HSE06 gives D019 Ni$_{3}$In (0001) (8.3 Å thick film) (remark: doubtful) a net magnetization of 0.57 μ_B/atom.
HSE06 gives Ca$_{4}$FeO$_{5}$ (100) (I4/m, no. 87) (14.7 Å thick film) a calculated band gap E$_{g}$ of 2.06 eV.